TiTaMo4 (Cmmm, No. 65) by LDA → N(E) within ~0.2 eV of EF 0.581 states/eV per atom
fluorite-type PtSn2, shear strain of +2.25% between the [110] and [001] directions by HSE → N(E) within ~0.2 eV of EF 0.273 states/eV per atom, Fermi velocity averaged over the Fermi surface 10.47 10⁵ m/s, strain energy per atom 1.327 meV per atom, tangential stress 0.821 GPa
PdAuAg2 (P-3m1, No. 164) by HSE → N(E) within ~0.2 eV of EF 0.210 states/eV per atom, Fermi velocity averaged over the Fermi surface 11.24 10⁵ m/s
Ir3Co4 (Immm, No. 71), at 3 gigapascals by GGA-PBEsol → N(E) within ~0.2 eV of EF 1.292 states/eV per atom, spin polarization P close to the Fermi level -6.77 %, maximum spin magnetic moment on a single atom 1.060 μB
Be2Ge (Fm-3m, No. 225) by r²SCAN → N(E) within ~0.2 eV of EF 0.069 states/eV per atom
CoPd2 (C2/m), no spin by r²SCAN → N(E) within ~0.2 eV of EF 2.186 states/eV per atom, energy relative to the ferromagnetically initialized state 950.3 meV per Co atom
ordered Lu2In0.5Ga0.5N (P-6m2, No. 187) by LDA → N(E) within ~0.2 eV of EF 0.493 states/eV per atom
Ti2Fe3Al (P4/mmm, No. 123), ε_[001] = +3%, uniaxial by optB88-vdW → N(E) within ~0.2 eV of EF 0.905 states/eV per atom
Pt8Al (I4/mmm, No. 139) by GGA-PBEsol → N(E) within ~0.2 eV of EF 0.895 states/eV per atom
Ni2AgCu5 (Pmm2, No. 25), ε_[100] = -3%, uniaxial by HISS → N(E) within ~0.2 eV of EF 0.273 states/eV per atom, strain energy per atom 4.424 meV per atom, uniaxial stress (tension positive) -3.526 GPa
Ca2HfFeO6 (Fm-3m, No. 225) by LDA → N(E) within ~0.2 eV of EF 0.333 states/eV per atom, spin polarization P close to the Fermi level -100 %, maximum spin magnetic moment on a single atom 1.623 μB
TiNi4Au (F-43m, No. 216), at 10 gigapascals by vdW-DF3-opt2 → N(E) within ~0.2 eV of EF 0.612 states/eV per atom
CaCu2Si2 (I4/mmm, No. 139), at 16 gigapascals by r²SCAN → N(E) within ~0.2 eV of EF 0.267 states/eV per atom
Hf5Fe (C2/m, No. 12), ε_[001] = +1.5%, uniaxial by OFR2 → N(E) within ~0.2 eV of EF 1.041 states/eV per atom
C2CuN2Se2 (C2/m, No. 12), at 0.5 gigapascals by LDA (remark: doubtful) → N(E) within ~0.2 eV of EF 0.333 states/eV per atom, maximum spin magnetic moment on a single atom 0.000 μB
TaPt4Ni4 (I4/mmm, No. 139) by HSE → N(E) within ~0.2 eV of EF 0.288 states/eV per atom, spin polarization P close to the Fermi level 5.54 %, maximum spin magnetic moment on a single atom 1.238 μB
Ba2NiP2 (I4/mmm) by optB88-vdW → N(E) within ~0.2 eV of EF 0.772 states/eV per atom, spin polarization P close to the Fermi level -18.97 %, maximum spin magnetic moment on a single atom 0.610 μB
Co2NiCu3 (P3m1, No. 156) by GGA-PBEsol → N(E) within ~0.2 eV of EF 0.922 states/eV per atom, spin polarization P close to the Fermi level -62.42 %, maximum spin magnetic moment on a single atom 1.623 μB, magnetocrystalline anisotropy energy (MAE, easy axis positive) 0.016 meV per atom, E_MCA/V (easy axis positive) 0.230 MJ/m³, orbital moment of the most magnetic element 0.065 μB
TaMoS4 (P-6m2) by rSCAN → N(E) within ~0.2 eV of EF 0.400 states/eV per atom
Sn3Si6C (Imm2), -0.5% biaxial strain in the (001) plane by GGA-PBEsol (remark: doubtful: the k-mesh, or the interpolation on it, may be too coarse) → N(E) within ~0.2 eV of EF 0.139 states/eV per atom
Fe3Sn2Ge (P6/mmm, No. 191), up-up-down magnetic order by LDA (remark: doubtful) → N(E) within ~0.2 eV of EF 1.573 states/eV per atom, energy referenced to the calculation started from parallel spins 185.5 meV per Fe atom
GaSe (Fm-3m) by r²SCAN → N(E) within ~0.2 eV of EF 0.415 states/eV per atom, Fermi velocity averaged over the Fermi surface 9.589 10⁵ m/s
Y2CoPt (P4/mmm, No. 123), cell parameters taken from Y2CoNi by LDA → N(E) within ~0.2 eV of EF 0.582 states/eV per atom, Fermi velocity averaged over the Fermi surface 4.954 10⁵ m/s, maximum spin magnetic moment on a single atom 0.000 μB
TaNbC2 (P-3m1), at 4 GPa by r²SCAN (remark: doubtful) → N(E) within ~0.2 eV of EF 0.458 states/eV per atom